Simulation summary

When LiFeScSe3 (P6322) is calculated with r2SCAN+rVV10, the maximum local magnetic moment is 3.42 μ_B, the volume magnetization μ0M is 0.00 T and the FM stabilisation energy against the most favourable competing order is -116 meV per magnetic atom.

When RaBaHf2O6 (Fm-3m) (start: r²SCAN) is calculated with GW (G0W0 from r2SCAN), the calculated E_gap is 5.69 eV.

In experiments on La2WO6 (phase not stated), the formation enthalpy is -2807 kJ/mol. When La2WO6 (C2/c) is calculated with PBE, the formation energy per atom is -2.96 eV per atom.

We ran r2SCAN+rVV10 on CsCrH2 (I-42d) and found that its calculated density is 4.08 g/cc, its energy relative to competing phases is 257 meV atom⁻¹ and its cohesive energy Ec is 2.30 eV per atom.

We ran PBE on Tl2PdCl4 (P4/mmm) and found that its calculated density is 4.77 g/cc, its energy relative to competing phases is -25 meV atom⁻¹ and its cohesive energy Ec is 2.80 eV per atom.

When Sr2PtIrO5 (P4/mmm) is calculated with r2SCAN, the calculated density is 8.69 g/cc, the energy relative to competing phases is 180 meV atom⁻¹, the cohesive energy Ec is 5.09 eV per atom and the electronic DOS g(EF) is 0.38 per eV per atom.

When Ba2HgMoO6 (R-3) is calculated with r2SCAN, the volume is 15.0 Å³/atom.

We ran r2SCAN on Cr4Si2N7 (P-3m1) and found that its calculated E_gap is 0.00 eV.

Measurements on TiAl3 (tI8, I4/mmm) find a shear modulus of 93 GPa (polycrystal, average of single-crystal constants) and a Young's modulus of 215.7 GPa (polycrystal, average of single-crystal constants). When D019 titanium trialuminide is calculated with PBE, the modulus of rigidity (G) is 65 GPa and the elastic modulus is 161 GPa.

When LaRhSi (P213) is calculated with r2SCAN+rVV10, the modulus of rigidity (G) is 20 GPa and the elastic modulus is 56 GPa.

We ran r2SCAN on K2MoO3F (I4mm) and found that its volume is 14.8 Å³/atom.

We ran r2SCAN on ordered Sr0.5Ca0.5ZrO3 (Pmc21) and found that its formation energy per atom is -3.58 eV per atom.